Computed values

Q: What does GGA-PBEsol give for $\mathrm{Pd_{i}}$ migration in diamond-cubic germanium (path: the lowest for long-range travel, charge 0)?
A: The barrier height for migration is 0.05 eV.

Q: What does RPBE give for V_Al-V_Ir divacancy in hexagonal IrAl$_3$ [P6$_3$/mmc] (remark: the same calculation in r2SCAN missed its lab check on diffusion in compounds; a lower path may exist; may not be converged with the cell's size; the crystal distorts easily, so it may depend on the cell)?
A: The activation energy for migration along [001] is 3.01 eV and the E$_m$ (∥ c) from the lowest metastable minimum on the path is 2.90 eV.